Simulation summary

Crystal  Symmetry  System  Functional  Remark  Result
rhombohedral GdNaSe2(0001)  R-3m  terminated by half a plane of Na over Se, from the bulk band edges  HSE06  -  electron affinity 1.1 eV
monoclinic hafnium pyroarsenate  P21/c  arsenic-on-hafnium antisite defect  DD-RSH-CAM  -  transition level above valence band (+1/-1) 5.35 eV; transition level below conduction band (+1/-1) 3.52 eV
orthorhombic Al4BaO7  Pmn21  carbon on the oxygen site, Wyckoff position 4b at (0.22, 0.86, 0.33)  r2SCAN with HSE06 band edges  -  unpaired electrons (charge -2) 0.00
Ba3Gd2O7  I4/mmm  (101) surface, ending in half a plane of Ba over O  r²SCAN  -  moment within spheres of topmost atoms (Gd) 6.67 μB; moment within spheres of topmost atoms (O) 0.65 μB
D019 Co3W  -  dilute Al impurity  r²SCAN  it replaces Co; with a chemical potential of 0.0 eV for the replaced atom  heat of solution from its element -0.34 eV
hexagonal Sn3GaZr5(10-11)  P63/mcm  terminated by half a plane of Zr2Ga over Sn  r²SCAN  -  outer atoms move out from slab middle (Zr) -0.30 Å; outer atoms move out from slab middle (Ga) 0.13 Å
monoclinic GdLa15O24(21-1)  C2  terminated by 3 O over 3 O and 6 O, from the bulk band edges  HSE06  -  ionization energy 6.0 eV
orthorhombic nickel orthovanadate(110)  Cmce  terminated by O over half a plane of O and NiVO  r2SCAN+U  -  surface energy 1.1 J/m2
tetragonal calcium metagermanate  I41/a  chromium on the germanium site, on the 4a site, fractional coordinates 0, 0.25, 0.12  r2SCAN with HSE06 band edges  further charges may be stable  emission width at 300 K (electron capture at charge +2) 0.73 eV
tetragonal iron trigallide  P42/mnm  silicon on the gallium site, on the 8j site with fractional coordinates 0.34, 0.34, 0.26  r2SCAN with HSE06 band edges  -  transition level above valence band (+1/0) 0.87 eV; transition level below conduction band (+1/0) 0.10 eV
rhombohedral PaOSeI  R3m  -  r2SCAN+rVV10  -  layer thickness between outermost nuclei 4.25 Å; layer strain when freed 0.0 %; layer spacing in the crystal 7.45 Å; shortest contact between layers 3.90 Å
tetragonal lanthanum copper oxyselenide(102)  P4/nmm  terminated by CuO over Se  r²SCAN  -  filled surface states above valence top 0.27 eV; tensile surface stress averaged over directions 1.2 N/m